Calculated properties

non-crystalline SiO2 with 4.1 surface OH groups per square nanometer, reaction O-H* + Zr(NMe2)4 → O-Zr(NMe2)3* + HNMe2 (Zr(NMe2)4 = tetrakis(dimethylamido)zirconium) at a full inhibitor layer of (dimethylamino)trimethylsilane (bound by SiMe3(NMe2) + H* → SiC3H9* + C2H7N; 2.8 per nm²), 1.45 nm² slab cell, gas phase at 10 Pa
functional: transition-state theory on ωB97M-V//r²SCAN+rVV10
remark: not checked against measurements; one patch of a glass that a learned potential made; the slab has a lower form; with estimated vibrations
log10 of the net rate per site in s⁻¹, ignoring competing reactions (150 °C): -14.4
log10 of the net rate per site in s⁻¹, ignoring competing reactions (250 °C): -12.9
log10 of the net rate per site in s⁻¹, ignoring competing reactions (350 °C): -11.8